Fe11Si (Cmmm), (010) surface, 11.8 Å film; r2SCAN meta-GGA; density of states within about 0.2 eV of the Fermi level 0.655 states/eV per atom; spin polarisation near the Fermi level -56.37 %; largest spin moment on one atom 2.997 μB
TiNiAl6 (010) surface (#12), 7.8 Å thick film; DFT-LDA; density of states within about 0.2 eV of the Fermi level 0.664 states/eV per atom
Y4AgZn (#123); vdW-DF3-opt2; density of states within about 0.2 eV of the Fermi level 1.443 states/eV per atom
Sc2NiAl4Ge2 (101) surface (#139), 7.8 Å thick film; HSEsol (remark: doubtful); density of states within about 0.2 eV of the Fermi level 0.306 states/eV per atom
Pt8PdAl2 (001) surface (#12), 11.9 Å thick film; DFT (PBEsol); density of states within about 0.2 eV of the Fermi level 0.867 states/eV per atom
Pt8Al (100) surface (#139), 16.5 Å thick film; HSE06 hybrid DFT; density of states within about 0.2 eV of the Fermi level 0.682 states/eV per atom
CrIr2 (10-10) surface (#189), 6.2 Å thick film; DFT (PBEsol); density of states within about 0.2 eV of the Fermi level 1.298 states/eV per atom; spin polarisation near the Fermi level 18.73 %; largest spin moment on one atom 1.939 μB
Ti3Au4 (#139); DFT (PBEsol); density of states within about 0.2 eV of the Fermi level 0.649 states/eV per atom; spin polarisation near the Fermi level 14.31 %; shear modulus (Hill average) 60.51 GPa; Young's modulus (Hill average) 162.1 GPa; elastic constant C11 197.4 GPa; elastic constant C12 165.2 GPa
MgScGa (P-62m), (10-10) surface, 18.1 Å film; r2SCAN+D3(BJ)-ATM; density of states within about 0.2 eV of the Fermi level 0.490 states/eV per atom
NiCu (#12); DFT-LDA; density of states within about 0.2 eV of the Fermi level 1.042 states/eV per atom; mean Fermi velocity 2.266 10⁵ m/s; spin polarisation near the Fermi level -24.41 %; largest spin moment on one atom 0.159 μB
BaRuV2O8 (10-10) surface (#164), 9.5 Å thick film; r2SCAN meta-GGA; density of states within about 0.2 eV of the Fermi level 0.352 states/eV per atom; spin polarisation near the Fermi level 60.41 %; largest spin moment on one atom 0.649 μB
Mn3Co5Ni2 (110) surface (#123), 5.2 Å thick film; r2SCAN meta-GGA (remark: not the ground state); density of states within about 0.2 eV of the Fermi level 0.620 states/eV per atom; spin polarisation near the Fermi level -52.65 %; largest spin moment on one atom 4.058 μB
Hf4ZnInC2 (#187); r2SCAN meta-GGA; density of states within about 0.2 eV of the Fermi level 0.453 states/eV per atom
Y3AuAl3Si2 (10-10) surface (#189), 17.9 Å thick film; r2SCAN+SOC; density of states within about 0.2 eV of the Fermi level 0.392 states/eV per atom
Hf3ZnO (#63); r2SCAN meta-GGA; density of states within about 0.2 eV of the Fermi level 0.516 states/eV per atom
YScAu2Ge2 (11-20) surface (#156), 6.5 Å thick film; rMS-RPBEl; density of states within about 0.2 eV of the Fermi level 0.433 states/eV per atom
LaRh2B2N (100) surface (#139), 7.7 Å thick film; r2SCAN+rVV10 (remark: doubtful); density of states within about 0.2 eV of the Fermi level 0.305 states/eV per atom
Pd4AuZn5 (110) surface (#123), 8.1 Å thick film; HSE12s (remark: doubtful); density of states within about 0.2 eV of the Fermi level 0.344 states/eV per atom
Sc5Sb4S (#139); DFT (PBEsol); density of states within about 0.2 eV of the Fermi level 0.275 states/eV per atom; shear modulus (Hill average) 41.46 GPa; Young's modulus (Hill average) 105.1 GPa; elastic constant C11 123.1 GPa; elastic constant C12 73.47 GPa; elastic constant C13 25.62 GPa
BaGa2Ge2 (10-11) surface (#164), 10.0 Å thick film; r2SCAN+rVV10; density of states within about 0.2 eV of the Fermi level 0.104 states/eV per atom
AuAsTe, (010) film, thickness: approx. 8 Å, indexing: ordered cell, substitution: Bi for outermost As; HSE06 hybrid DFT; density of states within about 0.2 eV of the Fermi level 0.307 states/eV per atom
Ir2Sn3 (C2/c); DFT-LDA; density of states within about 0.2 eV of the Fermi level 0.386 states/eV per atom
Sr4RhAg2, (110) film, thickness: approx. 13 Å, indexing: ordered cell, substitution: Na for outermost Sr; HSE06 hybrid DFT; density of states within about 0.2 eV of the Fermi level 0.517 states/eV per atom
ZrS (100) surface (#129), 8.9 Å thick film; HSE03; density of states within about 0.2 eV of the Fermi level 0.541 states/eV per atom